First-principles data

Compound; Symmetry; System; Method; Remark; Result
D019 SnFe3; -; Pt dopant on a Sn site (Pt_{Sn}), 1/6 substitution; GGA-PBEsol; -; "density of states within about 0.4 eV of the Fermi level 0.818 states/eV per atom; spin polarisation near the Fermi level -9.29 %; largest spin moment on one atom 2.247 μB"
ThCs2I6; P-3m1; (0001) surface plane, 20.5 Å slab; HISS; -; ionization potential 6.86 eV
Sn3TiS4Se4; Pm; neutral vacancy on the S sublattice (V_{S}) (site 1 of 4), cell size N_atoms = 24; r2SCAN+D3(BJ); -; "mean outward shift of the defect site's first shell of neighbours 0.033 Å; largest shift of a host atom 0.566 Å"
PbZnBa; P6_3/mmc; Mg dopant on a Zn site (Mg_{Zn}), 1/8 substitution; vdW-DF3-opt1; -; substitution energy 0.02 eV
Rb2LiRhBr6; P-3m1; (11-20) surface, 10.9 Å film; GGA-PBEsol; -; electron affinity 4.45 eV
CdMgTe2; Cm; (010) surface plane, 11.4 Å slab; HSE03; -; calculated band gap 2.48 eV
CrV; Imma; (110) surface plane, 9.4 Å slab; vdW-DF-cx; doubtful: it includes the strain energy of another functional's geometry; surface energy 3.61 J/m2
La3Sb; Pm-3m; (111) surface plane, 8.5 Å slab; GGA-PBEsol; -; surface energy 0.86 J/m2